Relaxed structures from a DFT study of these cases:
- an As dangling bond (backed by two Ga and one In) with O in place of the As near the interface of Al2O3 on In0.5Ga0.5As(110)
- an As dangling bond (backed by two Ga and one In) near the interface of Al2O3 on In0.5Ga0.5As(110)

They can include metastable forms and reference structures, such as a clean host or a free molecule. Learned potentials proposed many of the starting structures, and made any amorphous part.

A periodic cell (Al60As53Ga30H3In24O91), relaxed in r2SCAN:
261
Lattice="11.849 0 0 0 12.4576 0 0.4713 -0.3127 30.4117" pbc="T T T"
As 1.71 4.119 0.114
As 1.677 8.207 0.17
As 7.416 8.442 0.241
O 9.012 12.016 0.285
As 1.653 12.421 0.333
As 7.88 4.077 0.445
Ga 3.153 6.182 0.483
Ga 8.84 6.471 0.626
Ga 9.385 1.37 0.694
Ga 2.811 2.08 0.821
Ga 9.082 10.171 0.788
Ga 2.771 10.285 0.764
In 0.224 4.116 2.279
In 6.209 4.202 2.45
In 0.312 8.17 2.41
As 10.44 6.18 2.515
In 6.123 8.192 2.484
As 4.523 2.154 2.585
As 4.48 6.159 2.586
As 4.45 10.229 2.572
In 0.302 12.294 2.586
As 10.565 1.942 2.705
As 10.547 10.224 2.723
In 5.766 12.397 2.913
As 1.713 4.095 4.526
As 7.702 4.093 4.618
Ga 3.164 6.131 4.647
Ga 9.105 6.15 4.628
As 1.782 8.194 4.599
As 7.686 8.195 4.607
As 7.745 12.355 4.583
Ga 9.05 2.029 4.673
Ga 3.125 2.062 4.687
Ga 9.09 10.221 4.686
Ga 3.128 10.271 4.696
As 1.836 12.384 4.69
In 0.171 -0.068 6.717
As 4.505 2.018 6.742
As 10.415 1.999 6.73
In 0.172 4.076 6.657
In 6.122 4.084 6.72
As 4.491 6.13 6.724
As 10.425 6.149 6.718
In 0.172 8.223 6.67
In 6.107 8.192 6.704
As 4.528 10.286 6.714
As 10.427 10.307 6.741
In 6.099 12.387 6.703
As 1.761 -0.071 8.794
As 7.688 -0.064 8.788
Ga 3.116 2.013 8.818
Ga 9.057 2.011 8.813
As 1.739 4.076 8.767
As 7.695 4.08 8.815
Ga 3.109 6.151 8.772
Ga 9.068 6.152 8.807
As 1.752 8.234 8.757
As 7.701 8.221 8.783
Ga 3.125 10.306 8.759
Ga 9.049 10.31 8.787
As 4.486 6.145 10.814
As 4.514 10.306 10.785
As 10.391 10.318 10.845
In 12.006 -0.064 10.875
In 6.069 -0.046 10.875
As 4.466 2.013 10.901
As 10.395 2.008 10.898
In 6.085 4.075 10.895
In 12.013 4.068 10.879
As 10.418 6.151 10.89
In 6.085 8.213 10.851
In 12.006 8.243 10.85
Ga 3.181 10.31 12.85
Ga 8.935 10.342 12.847
As 1.783 -0.099 12.932
As 1.783 4.077 12.949
Ga 3.132 6.157 12.868
As 1.781 8.245 12.901
As 7.609 -0.023 12.988
Ga 3.135 1.994 13.015
Ga 9.004 2.02 12.974
As 7.632 4.099 13.014
Ga 9.025 6.16 12.96
As 7.64 8.217 12.951
In 11.866 -0.12 14.868
In 11.96 8.323 14.933
As 10.276 10.285 14.856
As 4.59 10.384 14.859
As 10.464 2.037 14.986
In 12.053 4.09 15.039
As 4.395 6.156 14.976
As 10.448 6.167 15.002
In 6.016 8.208 15.033
In 6.022 4.078 15.128
As 4.463 1.995 15.154
In 6.24 -0.011 15.282
Ga 2.622 6.461 16.679
Ga 3.043 10.333 16.731
As 1.619 -0.082 16.921
Ga 8.909 10.267 16.911
Ga 2.803 2.042 17.02
As 7.927 3.832 16.99
Ga 9.017 6.027 17.009
As 1.403 8.504 17.135
As 7.568 8.065 17.165
Ga 9.603 1.759 17.32
As 1.505 4.271 17.319
As 7.8 -0.022 17.419
H 4.017 10.473 17.969
H 7.145 3.99 18.279
O 3.581 6.639 18.323
O 10.309 9.995 18.279
O 10.822 2.832 18.452
O 3.381 1.452 18.906
O 9.962 5.556 18.852
O 10.447 0.501 19.015
O 4.966 4.061 19.146
Al 11.329 4.451 19.105
Al 10.95 11.353 19.2
Al 2.079 0.144 19.291
Al 3.775 5.282 19.399
Al 3.834 7.845 19.58
Al 7.011 8.445 19.612
O 5.134 9.025 19.573
Al 9.711 9.108 19.714
O 8.017 9.877 19.675
O 0.757 11.187 19.729
O 8.734 7.665 19.87
Al 11.142 1.833 19.967
Al 3.998 2.683 20.003
O 6.231 11.565 20.068
O 2.755 4.087 20.236
Al 8.972 6.03 20.243
O 3.165 11.274 20.242
O 1.078 1.364 20.276
O 2.264 8.363 20.344
Al 4.821 10.61 20.329
O 5.902 2.294 20.437
Al 6.222 4.011 20.41
O 0.677 5.692 20.402
O 7.322 5.387 20.528
O 4.49 6.498 20.528
Al 1.847 10.107 20.536
O 10.895 3.608 20.742
O 11.257 8.546 20.651
Al 6.271 0.667 20.779
O 10.037 10.753 20.753
Al 8.06 11.197 20.764
Al 0.752 7.391 20.886
O 8.007 0.524 21.107
O 6.668 7.949 21.386
Al 1.637 4.616 21.499
Al 5.907 6.325 21.61
O 10.626 1.189 21.684
O 3.512 2.146 21.684
Al 1.823 1.784 21.808
O 5.429 4.506 21.931
O 9.79 5.935 21.863
Al 11.144 9.96 21.968
O 5.188 0.397 22.089
O 4.931 10.175 22.103
Al 8.967 1.407 22.235
Al 10.157 4.201 22.245
O 1.151 9.969 22.154
O 7.714 10.486 22.392
O 1.102 3.205 22.524
Al 6.416 9.252 22.548
O 8.688 3.142 22.608
O 2.597 5.444 22.719
O 0.533 7.076 22.695
O 1.374 0.499 22.969
Al 4.775 1.961 23.012
Al 10.591 7.158 22.988
Al 11.425 0.423 23.061
O 5.163 6.608 23.174
O 10.382 8.884 23.162
Al 4.705 11.59 23.249
O 10.991 11.244 23.292
Al 4.301 5.035 23.355
O 8.885 0.433 23.714
O 11.082 4.389 23.719
Al 1.915 9.667 23.727
O 2.852 8.188 23.821
O 6.398 1.952 23.9
Al 1.929 6.627 23.908
O 4.231 3.415 24.05
Al 7.905 11.376 23.959
Al 7.528 3.299 24.118
O 4.038 0.731 24.178
O 6.099 8.743 24.183
O 3.161 10.893 24.152
O 6.202 11.672 24.201
Al 0.422 3 24.301
O 11.13 1.568 24.362
Al 4.49 7.667 24.407
Al 2.292 0.562 24.506
O 10.079 6.724 24.605
Al 10.677 10.033 24.594
O 6.848 4.747 24.674
O 3.569 6.039 24.911
O 0.655 9.683 24.923
O 2.016 2.241 24.964
O 8.808 10.255 24.954
Al 9.449 1.277 25.227
Al 5.943 0.644 25.298
O 8.755 2.916 25.348
Al 11.188 5.351 25.253
O 0.867 6.406 25.375
Al 3.652 2.788 25.584
O 12.054 3.861 25.851
Al 6.516 8.528 25.906
O 7.662 0.452 25.975
Al 3.267 11.032 25.996
O 1.979 -0.208 26.055
O 7.48 7.021 26.067
Al 9.231 7.059 26.14
O 4.771 8.216 26.128
Al 6.806 5.319 26.308
O 10.724 10.336 26.346
O 4.878 11.481 26.328
O 4.966 1.804 26.36
Al 3.748 5.631 26.643
O 2.97 4.007 26.731
O 10.159 5.679 26.745
Al 0.576 9.995 26.821
Al 8.961 10.127 26.798
O 10.033 1.426 26.865
O 2.461 9.731 26.863
O 7.093 9.836 26.935
O 5.335 5.494 27.103
Al 1.139 6.835 27.122
Al 8.911 3.037 27.157
Al 1.3 3.696 27.236
O 9.406 8.384 27.282
O 2.855 6.976 27.427
O 7.668 4.297 27.501
Al 3.684 8.581 27.529
O 12.102 8.277 27.576
Al 7.867 0.323 27.746
Al 5.712 10.735 27.709
Al 1.674 0.309 27.838
O 0.933 2.006 27.773
O 0.705 5.286 27.941
O 9.041 11.477 28
O 12.243 11.477 28.042
Al 4.901 1.208 28.105
Al 11.075 1.911 28.162
O 6.224 -0.124 28.327
O 3.322 0.555 28.258
O 7.99 1.973 28.288
O 10.35 3.529 28.264
Al 10.812 5.215 28.324
O 4.686 9.59 28.51
Al 10.622 8.232 28.611
Al 6.922 3.304 28.911
O 5.386 2.555 29.07
Al 10.56 11.508 29.075
O 10.459 6.587 29.346
O 10.829 0.854 29.487
O 10.615 9.722 29.525
H 4.706 5.869 29.761

A periodic cell (Al60As53Ga30H3In24O91), relaxed in HSE06:
261
Lattice="11.849 0 0 0 12.4576 0 0.4713 -0.3127 30.4117" pbc="T T T"
As 1.823 8.354 0.043
As 7.426 8.329 0.191
Ga 3.233 10.335 0.197
Ga 3.441 2.445 0.344
Ga 3.29 6.344 0.38
As 7.813 4.119 0.457
Ga 8.898 6.424 0.646
Ga 8.959 1.719 0.744
O 7.77 0.374 0.782
Ga 9.169 9.821 0.837
In 0.551 0.147 2.039
In 0.414 4.228 2.154
As 4.697 10.526 2.247
In 6.358 0.134 2.275
In 0.402 8.355 2.256
As 10.665 2.104 2.443
As 4.711 2.173 2.441
As 10.59 6.289 2.431
In 6.224 4.29 2.537
As 4.573 6.302 2.522
In 6.149 8.367 2.481
As 10.698 10.522 2.515
As 1.891 0.059 4.344
As 1.839 4.204 4.416
As 1.906 8.384 4.421
Ga 3.305 10.475 4.365
As 7.833 0.061 4.468
Ga 9.254 2.104 4.544
Ga 3.256 2.15 4.472
Ga 9.233 6.286 4.546
As 7.847 8.368 4.49
As 7.877 4.198 4.555
Ga 3.234 6.271 4.552
Ga 9.209 10.459 4.57
In 0.313 0.047 6.492
In 0.313 8.367 6.53
As 4.613 10.427 6.499
In 6.208 0.054 6.556
As 4.593 2.123 6.587
As 10.559 2.111 6.632
In 0.297 4.191 6.551
In 6.22 4.188 6.609
As 4.61 6.265 6.614
As 10.567 6.283 6.626
In 6.218 8.348 6.573
As 10.557 10.435 6.624
As 1.854 0.027 8.627
As 1.854 8.34 8.649
Ga 3.237 10.413 8.599
As 7.759 0.038 8.682
Ga 3.221 2.111 8.694
Ga 9.153 2.098 8.705
As 1.844 4.184 8.678
As 7.784 4.177 8.713
Ga 3.225 6.259 8.681
Ga 9.164 6.26 8.709
As 7.783 8.334 8.683
Ga 9.144 10.425 8.687
In 0.253 0.014 10.741
In 0.247 8.331 10.75
As 4.592 10.396 10.676
In 6.16 0.036 10.79
As 4.544 2.091 10.818
As 10.491 2.089 10.799
In 0.254 4.156 10.789
In 6.168 4.155 10.796
As 4.573 6.233 10.755
As 10.502 6.239 10.814
In 6.171 8.306 10.768
As 10.476 10.402 10.769
Ga 3.194 6.229 12.818
As 1.835 8.317 12.833
Ga 3.247 10.383 12.76
Ga 9.023 10.405 12.806
As 1.819 -0.035 12.857
As 7.681 0.04 12.926
Ga 9.088 2.077 12.881
As 1.835 4.146 12.896
As 7.704 4.157 12.924
Ga 9.101 6.228 12.902
As 7.704 8.282 12.896
Ga 3.193 2.051 12.952
In 11.928 -0.079 14.848
As 4.664 10.437 14.782
As 10.518 2.086 14.921
As 4.444 6.195 14.949
In 12.044 8.375 14.905
As 10.332 10.322 14.86
In 0.251 4.145 14.996
In 6.052 4.106 15.004
As 10.496 6.23 14.988
In 6.071 8.25 14.986
As 4.497 2.023 15.125
In 6.311 0.038 15.232
Ga 2.676 6.446 16.701
Ga 3.166 10.358 16.703
As 1.677 -0.099 16.912
As 7.898 3.909 16.922
Ga 8.934 10.28 16.93
Ga 2.824 2.035 17.042
Ga 9.007 6.09 16.983
As 1.513 8.538 17.103
Ga 9.53 1.88 17.209
As 7.545 8.113 17.192
As 1.496 4.26 17.322
As 7.83 0.016 17.412
H 4.154 10.512 17.934
H 7.069 4.028 18.181
O 3.57 6.576 18.396
O 10.245 9.932 18.365
O 10.771 2.759 18.461
O 9.904 5.502 18.913
O 3.338 1.411 18.97
O 10.386 0.413 19.148
Al 11.255 4.375 19.123
Al 2.033 0.094 19.317
O 4.934 4.003 19.258
Al 10.883 11.281 19.301
Al 3.729 5.217 19.477
Al 3.769 7.781 19.661
Al 6.932 8.389 19.704
O 5.063 8.972 19.681
O 0.714 11.121 19.743
Al 9.623 9.041 19.786
O 7.935 9.82 19.775
O 8.633 7.595 19.936
Al 11.091 1.757 20.001
Al 3.944 2.619 20.092
O 6.165 11.536 20.19
O 1.033 1.292 20.327
O 2.706 4.021 20.302
Al 8.901 5.957 20.303
O 3.11 11.194 20.279
O 2.188 8.296 20.399
Al 4.764 10.562 20.444
O 5.837 2.23 20.546
O 0.646 5.628 20.488
Al 6.144 3.945 20.555
O 7.256 5.305 20.64
O 4.407 6.436 20.63
Al 1.781 10.043 20.566
O 11.173 8.457 20.729
O 10.858 3.53 20.755
O 9.966 10.659 20.845
Al 6.202 0.619 20.946
Al 7.977 11.138 20.862
Al 0.688 7.321 20.964
O 7.943 0.456 21.227
O 6.576 7.88 21.495
Al 1.592 4.537 21.573
Al 5.801 6.257 21.74
O 10.591 1.142 21.77
O 3.443 2.093 21.782
Al 1.752 1.703 21.873
O 9.759 5.859 21.909
Al 11.074 9.868 22.044
O 5.343 4.435 22.067
O 1.081 9.899 22.192
O 4.88 10.157 22.227
O 5.114 0.358 22.252
Al 8.938 1.348 22.315
Al 10.166 4.13 22.274
O 7.622 10.418 22.498
O 1.028 3.123 22.582
O 8.693 3.094 22.657
Al 6.321 9.18 22.657
O 2.525 5.34 22.831
O 0.478 7.017 22.77
O 1.312 0.412 23.033
Al 11.368 0.346 23.134
Al 10.537 7.076 23.053
Al 4.66 1.937 23.154
O 5.077 6.519 23.316
O 10.33 8.803 23.256
O 10.926 11.165 23.366
Al 4.663 11.56 23.422
Al 4.209 4.925 23.518
O 8.841 0.367 23.79
O 11.044 4.313 23.777
Al 1.84 9.587 23.761
O 6.424 1.965 23.855
O 2.77 8.113 23.914
Al 1.852 6.543 23.991
Al 7.869 11.306 24.04
Al 7.566 3.302 24.138
O 3.101 10.799 24.205
O 3.954 0.695 24.342
O 4.152 3.311 24.268
O 5.975 8.689 24.303
Al 12.223 2.916 24.389
O 6.178 11.682 24.382
O 11.077 1.475 24.452
Al 4.385 7.585 24.543
Al 2.198 0.479 24.591
O 6.891 4.729 24.719
O 9.998 6.628 24.657
Al 10.622 9.966 24.673
O 3.469 5.979 25.01
O 0.593 9.621 24.984
O 8.751 10.168 25.03
O 1.9 2.132 25.062
Al 6.212 0.806 25.249
Al 9.436 1.201 25.323
Al 11.114 5.257 25.318
O 8.714 2.835 25.419
O 0.77 6.334 25.441
Al 3.579 2.492 25.866
O 11.965 3.777 25.934
O 7.774 0.374 26.047
Al 6.411 8.438 26.012
Al 3.123 10.862 26.027
O 1.832 12.067 26.086
O 7.383 6.948 26.158
Al 9.134 6.957 26.172
O 4.681 8.155 26.299
O 5.349 1.863 26.368
Al 6.728 5.231 26.36
O 10.661 10.301 26.444
O 4.648 11.289 26.555
Al 3.647 5.498 26.715
O 2.869 3.912 26.807
O 10.028 5.561 26.785
Al 8.865 10.036 26.847
Al 0.543 9.938 26.857
O 9.969 1.361 26.99
O 2.374 9.592 26.97
O 7.002 9.746 27.031
O 5.247 5.356 27.134
Al 8.841 2.97 27.229
Al 1.056 6.759 27.183
Al 1.213 3.615 27.336
O 9.333 8.309 27.285
O 3.245 1.274 27.426
O 2.769 6.852 27.494
O 7.574 4.213 27.566
O 12.021 8.22 27.61
Al 3.56 8.466 27.726
Al 7.834 0.251 27.846
Al 1.707 0.382 27.839
Al 5.633 10.638 27.802
Al 4.926 1.163 27.964
O 0.772 1.966 27.956
O 0.587 5.221 27.986
O 12.247 11.454 28.046
O 8.95 11.362 28.082
O 6.152 -0.193 28.334
O 7.872 1.913 28.346
Al 10.938 1.806 28.362
O 10.24 3.45 28.392
Al 10.711 5.14 28.359
Al 10.539 8.194 28.612
O 4.607 9.535 28.753
Al 10.626 11.427 28.809
Al 6.84 3.247 28.972
O 5.29 2.39 29.214
O 10.42 6.555 29.344
O 10.539 9.748 29.511
O 10.546 0.616 29.588
H 4.914 6.08 29.712
As 2.686 -0.108 30.248
As 2.362 3.98 30.391

A periodic cell (Al60As53Ga30H3In24O91, charge -1, net moment 1 μB), relaxed in HSE06:
261
Lattice="11.849 0 0 0 12.4576 0 0.4713 -0.3127 30.4117" pbc="T T T"
As 1.718 4.163 0.129
As 1.72 8.279 0.19
As 7.413 8.426 0.249
As 1.699 0.021 0.334
O 9.035 11.918 0.274
As 7.848 4.082 0.458
Ga 3.16 6.231 0.502
Ga 8.8 6.447 0.631
Ga 9.231 1.281 0.734
Ga 9.107 10.101 0.792
Ga 2.837 10.344 0.835
Ga 2.849 2.148 0.874
In 0.204 4.123 2.273
In 6.187 0.101 2.404
In 0.33 8.185 2.411
In 6.169 4.23 2.454
As 10.445 6.2 2.502
In 6.091 8.289 2.487
As 4.564 2.148 2.616
As 4.498 6.224 2.597
As 4.587 10.437 2.56
In 0.296 12.334 2.553
As 10.538 1.952 2.667
As 10.576 10.235 2.726
As 1.725 4.121 4.512
As 7.719 4.11 4.596
Ga 3.162 6.169 4.639
Ga 9.105 6.181 4.612
As 7.701 8.242 4.587
As 1.827 8.261 4.58
Ga 3.199 10.354 4.635
As 7.732 12.39 4.566
As 1.835 -0.036 4.664
Ga 9.068 2.022 4.667
Ga 3.15 2.079 4.667
Ga 9.095 10.292 4.681
In 0.191 4.114 6.636
In 0.202 8.269 6.635
In 0.188 -0.035 6.695
In 6.112 -0.037 6.651
As 4.523 2.049 6.735
As 10.444 2.038 6.727
In 6.141 4.112 6.687
As 4.515 6.162 6.714
As 10.452 6.192 6.7
In 6.125 8.231 6.675
As 4.549 10.323 6.7
As 10.45 10.34 6.737
As 1.766 8.263 8.741
Ga 3.144 10.336 8.739
As 1.775 -0.042 8.781
As 7.691 -0.032 8.764
Ga 3.137 2.042 8.803
Ga 9.074 2.035 8.794
As 1.755 4.107 8.756
As 7.71 4.11 8.793
Ga 3.131 6.181 8.756
Ga 9.087 6.187 8.783
As 7.711 8.254 8.77
Ga 9.063 10.347 8.775
As 4.508 6.174 10.809
In 6.103 8.242 10.835
In 0.175 8.271 10.828
As 4.534 10.335 10.777
As 10.411 10.345 10.841
In 0.177 -0.04 10.858
In 6.093 -0.021 10.853
As 4.488 2.038 10.897
As 10.42 2.034 10.884
In 0.183 4.096 10.861
In 6.103 4.102 10.865
As 10.439 6.179 10.878
Ga 3.199 10.336 12.84
Ga 8.957 10.364 12.844
As 1.788 -0.076 12.931
Ga 9.024 2.039 12.95
As 1.795 4.1 12.941
Ga 3.147 6.182 12.858
Ga 9.045 6.183 12.945
As 7.654 8.238 12.945
As 1.792 8.271 12.888
As 7.622 -0.001 12.979
Ga 3.152 2.013 13.007
As 7.648 4.12 12.987
In 11.881 -0.104 14.874
In 11.985 8.342 14.924
As 10.296 10.3 14.864
As 4.621 10.404 14.851
As 10.484 2.058 14.967
In 12.067 4.113 15.025
As 4.413 6.171 14.972
As 10.466 6.19 14.999
In 6.035 8.223 15.024
In 6.03 4.091 15.081
As 4.479 2.008 15.155
In 6.267 0.011 15.274
Ga 2.634 6.455 16.68
Ga 3.08 10.337 16.727
As 1.644 -0.086 16.919
Ga 8.928 10.28 16.922
Ga 2.814 2.043 17.029
As 7.914 3.866 16.959
Ga 9.023 6.052 17.003
As 1.432 8.513 17.125
As 7.573 8.088 17.172
Ga 9.572 1.815 17.273
As 1.496 4.265 17.32
As 7.817 0.001 17.421
H 4.047 10.479 17.978
H 7.113 4.003 18.237
O 3.582 6.622 18.332
O 10.306 9.98 18.302
O 10.794 2.812 18.457
O 3.372 1.446 18.92
O 9.949 5.542 18.859
O 10.445 0.471 19.05
Al 11.308 4.428 19.107
O 4.96 4.043 19.163
Al 10.946 11.333 19.229
Al 2.069 0.13 19.298
Al 3.772 5.267 19.41
Al 3.826 7.832 19.582
Al 7.004 8.435 19.627
O 5.125 9.012 19.587
Al 9.701 9.096 19.733
O 8.01 9.865 19.695
O 0.758 11.168 19.736
O 8.724 7.651 19.882
Al 11.129 1.81 19.97
Al 3.986 2.671 20.021
O 6.224 11.556 20.084
O 2.749 4.078 20.242
O 3.158 11.252 20.245
O 1.069 1.348 20.285
Al 8.962 6.015 20.251
O 2.254 8.344 20.345
Al 4.815 10.598 20.343
Al 6.207 3.999 20.433
O 0.672 5.679 20.41
O 5.894 2.283 20.459
O 7.313 5.368 20.538
O 4.484 6.489 20.531
Al 1.843 10.086 20.541
O 10.883 3.59 20.741
O 11.252 8.525 20.663
Al 6.26 0.654 20.802
O 10.032 10.721 20.773
Al 8.047 11.182 20.785
Al 0.747 7.374 20.898
O 7.994 0.506 21.131
O 6.655 7.937 21.399
Al 1.628 4.602 21.504
Al 5.891 6.315 21.62
O 10.617 1.184 21.698
O 3.496 2.135 21.696
Al 1.807 1.771 21.818
O 5.414 4.503 21.939
O 9.785 5.913 21.867
Al 11.147 9.932 21.982
O 5.159 0.38 22.093
O 4.922 10.164 22.115
Al 8.962 1.393 22.249
Al 10.153 4.178 22.249
O 1.153 9.942 22.16
O 7.703 10.47 22.408
O 1.09 3.194 22.526
O 8.681 3.125 22.615
Al 6.404 9.241 22.563
O 2.587 5.427 22.723
O 0.527 7.052 22.699
O 1.357 0.489 22.978
Al 4.757 1.94 23.025
Al 10.59 7.133 22.997
Al 11.409 0.407 23.072
O 5.145 6.591 23.182
O 10.387 8.86 23.176
O 10.995 11.222 23.294
Al 4.689 11.576 23.264
Al 4.286 5.019 23.362
O 8.89 0.415 23.721
O 11.075 4.363 23.723
Al 1.909 9.653 23.745
O 2.84 8.17 23.831
O 6.384 1.932 23.896
Al 1.921 6.607 23.915
Al 7.9 11.369 23.976
Al 7.516 3.272 24.127
O 4.219 3.398 24.054
O 4.02 0.712 24.183
O 6.084 8.717 24.191
O 3.147 10.884 24.166
O 6.196 11.662 24.192
Al 0.413 2.978 24.308
O 11.12 1.55 24.372
Al 4.474 7.645 24.416
Al 2.273 0.541 24.516
O 10.068 6.691 24.603
Al 10.678 10.018 24.602
O 6.842 4.721 24.675
O 3.55 6.016 24.911
O 0.648 9.669 24.931
O 2.007 2.222 24.963
O 8.814 10.248 24.953
Al 9.438 1.262 25.238
Al 5.927 0.616 25.307
Al 11.182 5.324 25.257
O 8.74 2.893 25.354
O 0.854 6.382 25.372
Al 3.639 2.768 25.588
O 12.05 3.837 25.853
Al 6.501 8.491 25.913
O 7.657 0.427 25.963
Al 3.252 11.041 26.024
O 1.946 -0.224 26.06
O 7.467 6.988 26.064
Al 9.217 7.025 26.134
O 4.758 8.181 26.13
Al 6.791 5.286 26.309
O 10.72 10.315 26.349
O 4.88 11.468 26.303
O 4.958 1.788 26.352
Al 3.726 5.608 26.645
O 2.948 3.982 26.733
O 10.145 5.648 26.736
Al 0.566 9.981 26.837
Al 8.959 10.103 26.794
O 10.013 1.41 26.875
O 2.454 9.722 26.867
O 7.089 9.809 26.915
O 5.314 5.462 27.084
Al 1.124 6.81 27.121
Al 8.895 3.017 27.167
Al 1.28 3.667 27.254
O 9.398 8.356 27.257
O 2.838 6.957 27.42
O 7.648 4.27 27.502
Al 3.669 8.565 27.531
O 12.093 8.252 27.564
Al 7.868 0.304 27.737
Al 5.714 10.717 27.685
O 0.903 1.982 27.806
Al 1.656 0.285 27.878
O 0.686 5.264 27.935
O 9.027 11.449 27.991
Al 4.896 1.182 28.096
O 12.229 11.455 28.059
O 3.325 0.507 28.205
Al 11.039 1.88 28.198
O 6.221 -0.145 28.3
O 7.971 1.951 28.285
O 10.333 3.509 28.264
Al 10.793 5.192 28.32
O 4.694 9.574 28.476
Al 10.608 8.199 28.594
Al 6.908 3.28 28.927
O 5.374 2.525 29.06
Al 10.537 11.475 29.094
O 10.443 6.566 29.327
O 10.741 0.83 29.51
O 10.616 9.678 29.501
H 4.711 5.898 29.768
